Calculated properties

N-type carriers in BiF7Si (No. 4) was studied in r²SCAN with spin–orbit coupling (remark: The electrons are so heavy that they may hop rather than move in bands, which the calculation assumes), where its Seebeck coefficient S at T = 900 K and doping concentration 1e+18 cm⁻³ equals -803 μV/K, its Seebeck coefficient S at T = 900 K and doping concentration 1e+19 cm⁻³ equals -605 μV/K, its Seebeck coefficient S at T = 900 K and doping concentration 1e+20 cm⁻³ equals -406 μV/K and its Seebeck coefficient S at T = 900 K and doping concentration 1e+21 cm⁻³ equals -205 μV/K.
P-type carriers in NdTe2 (No. 129) was studied in r²SCAN with spin–orbit coupling (remark: The undoped crystal's own electrons and holes change the coefficient by 10 μV/K or more up to 10²⁰ per cm³ at 300 K, up to 10²¹ at 600 K and up to 10²¹ at 900 K, and the second set's often at heavier doping and lower temperature too. Those values, of which some even have their sign reversed, hang on the overlap, and on giving electrons and holes the same relaxation time. r2SCAN can close a real gap), where its Seebeck coefficient S at T = 900 K and doping concentration 1e+18 cm⁻³ equals 1 μV/K, its Seebeck coefficient S at T = 900 K and doping concentration 1e+19 cm⁻³ equals 1 μV/K, its Seebeck coefficient S at T = 900 K and doping concentration 1e+20 cm⁻³ equals 1 μV/K and its Seebeck coefficient S at T = 900 K and doping concentration 1e+21 cm⁻³ equals -1 μV/K.
P-type carriers in AsPt5Tl (No. 123) was studied in HSE06 with spin–orbit coupling, where its Seebeck coefficient S at T = 900 K and doping concentration 1e+18 cm⁻³ equals -5 μV/K, its Seebeck coefficient S at T = 900 K and doping concentration 1e+19 cm⁻³ equals -5 μV/K, its Seebeck coefficient S at T = 900 K and doping concentration 1e+20 cm⁻³ equals -4 μV/K and its Seebeck coefficient S at T = 900 K and doping concentration 1e+21 cm⁻³ equals 7 μV/K.
Within HSE06 with spin–orbit coupling, p-type carriers in BiLiO4Pd2 (No. 129) is found to have a Seebeck coefficient S at T = 900 K and doping concentration 1e+18 cm⁻³ of 641 μV/K, a Seebeck coefficient S at T = 900 K and doping concentration 1e+19 cm⁻³ of 443 μV/K, a Seebeck coefficient S at T = 900 K and doping concentration 1e+20 cm⁻³ of 252 μV/K and a Seebeck coefficient S at T = 900 K and doping concentration 1e+21 cm⁻³ of 103 μV/K.
P-type carriers in RhScSi2 (No. 62) was studied in r²SCAN with spin–orbit coupling (remark: The undoped crystal's own electrons and holes change the coefficient by 10 μV/K or more up to 10²¹ per cm³ at 300 K, up to 10²¹ at 600 K and up to 10²¹ at 900 K, and the second set's often at heavier doping and lower temperature too. Those values hang on the overlap, and on giving electrons and holes the same relaxation time. HSE06 gives these bands no gap), where its Seebeck coefficient S at T = 900 K and doping concentration 1e+18 cm⁻³ equals 9 μV/K, its Seebeck coefficient S at T = 900 K and doping concentration 1e+19 cm⁻³ equals 9 μV/K, its Seebeck coefficient S at T = 900 K and doping concentration 1e+20 cm⁻³ equals 9 μV/K and its Seebeck coefficient S at T = 900 K and doping concentration 1e+21 cm⁻³ equals 10 μV/K.
P-type carriers in CuK2S4V (No. 70) was studied in HSE06 with spin–orbit coupling, where its Seebeck coefficient S at T = 900 K and doping concentration 1e+18 cm⁻³ equals 787 μV/K, its Seebeck coefficient S at T = 900 K and doping concentration 1e+19 cm⁻³ equals 588 μV/K, its Seebeck coefficient S at T = 900 K and doping concentration 1e+20 cm⁻³ equals 390 μV/K and its Seebeck coefficient S at T = 900 K and doping concentration 1e+21 cm⁻³ equals 196 μV/K.
Within HSE06 with spin–orbit coupling, holes in LaBN2 (P-1) is found to have a Seebeck coefficient S at T = 900 K and doping concentration 1e+18 cm⁻³ of 791 μV/K, a Seebeck coefficient S at T = 900 K and doping concentration 1e+19 cm⁻³ of 593 μV/K, a Seebeck coefficient S at T = 900 K and doping concentration 1e+20 cm⁻³ of 395 μV/K and a Seebeck coefficient S at T = 900 K and doping concentration 1e+21 cm⁻³ of 204 μV/K.
N-type carriers in ordered CaZr0.5Ti0.5GeO5 (No. 2) was studied in HSE06 with spin–orbit coupling, where its Seebeck coefficient S at T = 900 K and doping concentration 1e+18 cm⁻³ equals -771 μV/K, its Seebeck coefficient S at T = 900 K and doping concentration 1e+19 cm⁻³ equals -572 μV/K, its Seebeck coefficient S at T = 900 K and doping concentration 1e+20 cm⁻³ equals -375 μV/K and its Seebeck coefficient S at T = 900 K and doping concentration 1e+21 cm⁻³ equals -184 μV/K.
Within r²SCAN with spin–orbit coupling, p-type carriers in F3Ga (No. 63) (remark: The holes are so heavy that they may hop rather than move in bands, which the calculation assumes) is found to have a Seebeck coefficient S at T = 900 K and doping concentration 1e+18 cm⁻³ of 894 μV/K, a Seebeck coefficient S at T = 900 K and doping concentration 1e+19 cm⁻³ of 696 μV/K, a Seebeck coefficient S at T = 900 K and doping concentration 1e+20 cm⁻³ of 498 μV/K and a Seebeck coefficient S at T = 900 K and doping concentration 1e+21 cm⁻³ of 302 μV/K.
Within HSE06 with spin–orbit coupling, n-type carriers in BiCoTi (No. 216) is found to have a Seebeck coefficient S at T = 900 K and doping concentration 1e+18 cm⁻³ of -516 μV/K, a Seebeck coefficient S at T = 900 K and doping concentration 1e+19 cm⁻³ of -571 μV/K, a Seebeck coefficient S at T = 900 K and doping concentration 1e+20 cm⁻³ of -378 μV/K and a Seebeck coefficient S at T = 900 K and doping concentration 1e+21 cm⁻³ of -188 μV/K.
N-type carriers in AlBa2LiS4 (No. 11) was studied in HSE06 with spin–orbit coupling, where its Seebeck coefficient S at T = 900 K and doping concentration 1e+18 cm⁻³ equals -553 μV/K, its Seebeck coefficient S at T = 900 K and doping concentration 1e+19 cm⁻³ equals -356 μV/K and its Seebeck coefficient S at T = 900 K and doping concentration 1e+20 cm⁻³ equals -171 μV/K.
Within r²SCAN with spin–orbit coupling, n-type carriers in As4Ni2Pd2Ti2Zr (No. 6) (remark: The undoped crystal's own electrons and holes change the coefficient by 10 μV/K or more up to 10²¹ per cm³ at 300 K, up to 10²¹ at 600 K and up to 10²¹ at 900 K, and the second set's often at heavier doping and lower temperature too. Those values hang on the overlap, and on giving electrons and holes the same relaxation time. r2SCAN can close a real gap) is found to have a Seebeck coefficient S at T = 900 K and doping concentration 1e+18 cm⁻³ of -1 μV/K, a Seebeck coefficient S at T = 900 K and doping concentration 1e+19 cm⁻³ of -1 μV/K, a Seebeck coefficient S at T = 900 K and doping concentration 1e+20 cm⁻³ of -5 μV/K and a Seebeck coefficient S at T = 900 K and doping concentration 1e+21 cm⁻³ of -35 μV/K.